Simulation summary

r2SCAN ΔSCF on r2SCAN+rVV10 geometries gives an N atom (bonded to 2 C and Hf) of intact adsorbed HfCp(NMe2)3 on clean amorphous InGaZnO4 (adsorption density 0.86 nm⁻²) (remark: not checked against measurements; one small patch, and a learned potential made the glass) a N 1s binding-energy shift relative to gas-phase HfCp(NMe2)3 (N bonded to 2 C and Hf), averaged over 3 atoms of this kind of 0.39 eV, an initial-state N 1s binding energy shift vs. N bonded to 2 C and Hf in gas-phase HfCp(NMe2)3, mean of 3 such atoms of 1.43 eV and a screening part of the nitrogen 1s chemical shift, ref. N bound to 2 C and Hf in gaseous (C5H5)Hf(NMe2)3, averaged over 3 such atoms of -1.04 eV.

G0W0@ωB97X-D3(BJ)//ωB97X-D3(BJ) gives gaseous Ru(chd) (name: (1,3-cyclohexadiene)ruthenium) (remark: not checked against measurements) an ionization energy of occupied level 7, counted from the highest, degenerate levels grouped of 12.3 eV, an ionization energy of occupied level 8, counted from the highest, degenerate levels grouped of 13.4 eV, an ionization energy of occupied level 9, counted from the highest, degenerate levels grouped of 14.0 eV, an ionization energy of occupied level 10, counted from the highest, degenerate levels grouped of 15.0 eV, an ionization energy of occupied level 11, counted from the highest, degenerate levels grouped of 16.0 eV and an ionization energy of occupied level 12, counted from the highest, degenerate levels grouped of 16.6 eV.

r²SCAN predicts that an In atom (neighbours O at 2.07, 2.19, 2.24, 2.29, 2.48 and 2.63 Å; H at 1.91 Å; nearest metal Ga at 3.20 Å; 1.91 Å from the defect) at an O vacancy holding one H (charge +1; as H on metal; the missing O was bonded to 3 In and 1 Ga; nearest metals In at 2.3 Å, In at 2.4 Å, Ga at 2.4 Å, In at 2.5 Å and Ga at 2.8 Å) in amorphous oxide with a metal composition of In:Ga:Zn = 2:3:1 (remark: not checked against measurements; a learned potential made the glass; without the cell's charged background, about 0.2 eV higher per unit of positive charge; with the core hole its sign may differ) has an initial-state In 1s core-level binding energy shift relative to the In average in the defect-free film of 0.26 eV and an In 1s binding energy shift in the initial-state approximation, relative to the same atom without the defect of 0.14 eV.

HSE06 gives Si on Ga's site with added H near the interface of Si3N4 on the polar faces of GaN (0.8 Å from the Si3N4/Ga-face GaN(0001) interface (interface 1), on the GaN side) (remark: one site in one model; not checked against measurements) a detachment energy of hydrogen as a free atom, with the charge state staying at +1 of 0.84 eV, a detachment energy of hydrogen as a free atom, with the charge state staying at 0 of 2.94 eV and a H removal energy referenced to the free atom at EF = Ev + Eg of GaN (positive if bound) of 2.53 eV.

r²SCAN predicts that interstitial N in W2C in P-31m (N takes a site of C and pushes that atom out, under 1 bar of N2, if no compound forms) (remark: not checked against measurements; the lowest interstitial has a host atom off its site, which may take a high barrier to reach; in the undisturbed crystal it would dissolve less, bind to vacancies more strongly and perhaps move faster) has a log₁₀ solubility of N (N/host atomic ratio) at 100 °C of -17.4, a log₁₀ solubility of N (N/host atomic ratio) at 400 °C of -11.6 and a log₁₀ solubility of N (N/host atomic ratio) at 800 °C of -8.8.

TASK on r2SCAN geometries gives Zn-doped InSb (F-43m, 2.3×10²⁰ cm⁻³, 1.56% of In sites substituted) (periodic dopant array, charge state q = 0, cell fixed to the undoped r2SCAN+rVV10 lattice, no SOC) (remark: not checked against measurements) a valence-band shift ΔEv relative to the undoped crystal, aligned at the host cores of 0.029 eV, a VBM spectral weight of 99 %, a Zn contribution to the valence band maximum of 0.5 %, an EC(doped) − EC(undoped) with the host cores aligned of 0.027 eV, a CBM spectral weight of 100 % and a fraction of the conduction band edge state on zinc of 0.6 %.

r2SCAN+rVV10//rev-vdW-DF2 gives the step HCOOH* → CHOH* + O* on DMPD-precovered Ru(0001) (1.3 DMPD/nm²) (1.59 nm² cell, dmpd: 2,4-dimethylpentadienyl) (remark: the same calculation in rev-vdW-DF2 missed its lab check on clean surfaces' barriers; an adsorbed state may be short-lived) an Ea,rev (from separately adsorbed products) of 1.27 eV.

LDA gives perovskite SrHfO3 with 1 Ge for Hf in 8 formula units (stress-free, space group P-1) (remark: not checked against measurements; functionals give different space groups) a calculated band gap of 4.17 eV.

PBEsol on r2SCAN geometries predicts that a Sn interstitial defect in Ti2AlC in P63/mmc, hexagonal (remark: not checked against measurements; it pushes an atom of Al off its site) has a solution energy of Sn relative to bulk Sn of 0.22 eV.

r2SCAN+rVV10 predicts that a surface O atom (bonded to 4 Hf; 2.9 Å below the adsorbate-free surface's top heavy atom) beside reacted B2H6 (split into BH2 (on Hf and O) and BH4 (on Hf)) on clean m-HfO2(001) (adsorption density 0.95 nm⁻²) (remark: the surface is metastable, as it has a lower form; other products may be lower) has a shortest O–Hf bond length of 2.08 Å and a longest O–Hf bond of 2.74 Å.

PBEsol ΔSCF on r2SCAN+rVV10 geometries predicts that a Si atom (in Br2Si; bonded to 2 Br, and to O and Ir of the surface) of reacted SiBr4 (split into Br2Si (on Ir and O) and 2 × Br (on Ir)) on Ir(111), with a quarter layer of O in fcc hollows (2×2) (coverage 0.98 per nm²) (remark: not checked against measurements; other products may be lower) has a work-function-corrected Si 2p3/2 binding energy shift vs. Si with 4 bonded Br neighbours in SiBr4 vapour (Φ of the adsorbate-free surface added) of -3.13 eV.

PW6B95-D3(BJ)//ωB97X-D3(BJ) predicts that the product complex of the gas-phase abstraction MoH2(EtCp)2 + OH → MoH2(cyclo[C(CHCH3)CHCHCHCH])(EtCp) + H2O (doublet) (remark: not checked against measurements) has a relative enthalpy at 298 K (vs. separated reactants) of -144.8 kJ mol⁻¹.

r2SCAN+rVV10 predicts that rock salt AlN with Ga on 12.5% of the cation sites and Y on 12.5% of the cation sites (stress-free, one quasi-random Al36Ga6Y6N48 cell) has an effective coordination number (ECN) of N of 5.6 and a mean interatomic distance from N to its bonded neighbors of 2.073 Å.

r2SCAN+rVV10//rev-vdW-DF2 predicts that the reaction Rh(C2H4)2(acac)* → Rh(C2H4)2* + acac* on Rh(211) precovered with 11.2 B per nm² (1.78 nm² cell, acac: acetylacetonate) (remark: the same calculation in rev-vdW-DF2 missed its lab check on clean surfaces' barriers; the slab's lower magnetic state isn't used; it binds differently on the clean surface) has a transition-state energy relative to that on the clean surface, both referenced to the gas phase of 0.05 eV.

ωB97M-V//ωB97X-D3(BJ) predicts that the gas-phase protolysis Rh(CH2CHCHCH2)Cp + CH3OH → Rh(CH2CHCHCH2)(CH3O) + CpH (remark: this method missed its lab check on transition metals' reaction enthalpies) has a 298 K reaction enthalpy of 183.0 kJ mol⁻¹, a reaction Gibbs energy ΔrG at 100 °C and 1 bar of 174.3 kJ mol⁻¹, a reaction Gibbs energy ΔrG at 200 °C and 1 bar of 172.7 kJ mol⁻¹, a reaction Gibbs energy ΔrG at 300 °C and 1 bar of 171.2 kJ mol⁻¹ and a reaction Gibbs energy ΔrG at 400 °C and 1 bar of 169.9 kJ mol⁻¹.

PBEsol ΔSCF on r2SCAN geometries predicts that the vacancy-Mg pair (V_{As}–Mg_{Ga}) in GaAs (charge -2, atom: Mg with 3 As at 2.61 to 2.72 Å and 2 Ga at 2.89 to 3.30 Å, part of the defect) (remark: such values missed their lab check, which had only other elements; one k-point can split like atoms by about 0.3 eV; the frozen core may make Mg's shifts 10 to 20% too large; less sure, as charge may have moved towards the hole) has a Mg 2p core-level binding energy shift relative to substitutional Mg on the Ga site in charge state -1 of 0.51 eV.